Simulation summary

[rev-vdW-DF2] Mn1 O8 Zr3 (R-3m, No. 166), constrained to the MnRh3O8 lattice: optical absorption threshold at 10 per micron = 2.719 eV, reflectivity at 589 nm = 21.58 %, 589 nm refractive index = 2.735, Im(ñ) at 589 nm = 0.020, 193 nm refractive index = 2.013, Im(ñ) at 193 nm = 1.087
[TPSS] Hf2ZrSnO8 (P-42m): optical absorption threshold at 10 per micron = 4.302 eV, reflectivity at 589 nm = 16.08 %, 589 nm refractive index = 2.339, Im(ñ) at 589 nm = 0.000, 193 nm refractive index = 2.525, Im(ñ) at 193 nm = 1.077